Simulation summary

crystal & space group & system & theory & remark & result \\
\hline
tetragonal ordered CdGe$_{0.5}$Si$_{0.5}$N$_2$ & I$\bar{4}$2m, #121 & at the lattice parameters of Zn$_2$GeSiN$_4$ & DFT-PBEsol & doubtful & hole conductivity effective mass (directional harmonic mean) 0.490 m_e \\
rhombohedral SrGa$_2$PtO$_6$ & R$\bar{3}$, #148 & - & DFT-r2SCAN & - & calculated energy band gap 3.00 eV \\
C10H10Cl4N2Pt & C2/m & at 1.5 GPa & DFT (LDA) & - & CBM effective mass 2.40 m_e \\
rhombohedral In$_6$AlP$_5$Sb$_2$ & R3m, #160 & - & MACE-MPA-0+D3(BJ) (machine-learned potential) & - & Hill-averaged shear modulus G$_H$ 21.91 GPa; polycrystalline Young's modulus (Hill) 58.81 GPa; elastic stiffness constant C$_{11}$ 97.09 GPa; elastic stiffness constant C$_{12}$ 46.27 GPa; elastic stiffness constant C$_{13}$ 41.75 GPa; elastic stiffness constant C$_{33}$ 104.4 GPa \\
Ag2CrGaO4 & C2/m & - & vdW-DF2 & - & hole conductivity effective mass (directional harmonic mean) 3.791 m_e; largest local magnetic moment (spin contribution) 2.674 Bohr magnetons \\
monoclinic ordered SnS$_{0.5}$Se$_{0.5}$Te & P2, #3 & - & HLE17 & - & calculated energy band gap 0.66 eV \\
trigonal Sc$_3$As$_2$S & P$\bar{3}$m1, #164 & - & DFT-PBEsol & - & frequency of the lowest Γ-point optical mode (negative values denote imaginary frequencies) 123.4 cm-1 \\
trigonal ScGaAl$_2$O$_6$ & P$\bar{3}$m1, #164 & - & GLLB-SC & - & calculated energy band gap 5.86 eV \\